{"compound": "hydroxylated α-cristobalite SiO2(101) with 4.9 single silanols per nm²", "system": "reaction O-HfCl3* + NH3 → O-HfCl2(NH2)* + HCl (co-reactant's ligand exchange; following O-H* + HfCl4 → O-HfCl3* + HCl; the grafted Hf is bonded to one O and one OH of the surface), 1.63 nm² supercell", "method": "ωB97M-V//r2SCAN+rVV10", "remark": "not checked against measurements", "pre-reaction adsorption energy, negative when bound [eV]": -1.25, "E(separated products) − E(separated reactants) [eV]": 0.89, "ΔE_rxn from the separated reactants to the separated products, at the most favourable site found [eV]": 0.82, "reaction energy to the adsorbed product state, referenced to the separated reactants, before desorption [eV]": 0.59, "energy cost of desorbing the gaseous product from the surface [eV]": 0.30}
{"compound": "2×1 reconstruction of the clean Si(001) surface", "system": "reaction H2S(g) → SH* + H* (dissociative adsorption) at neighbouring atoms of two dimers in one row (bare Si and bare Si), 2.36 nm² supercell", "method": "RPBE//r2SCAN+rVV10", "remark": "not checked against measurements", "pre-reaction adsorption energy, negative when bound [eV]": -0.10, "reaction energy with the separated reactants as the zero of energy, to the product [eV]": -1.72}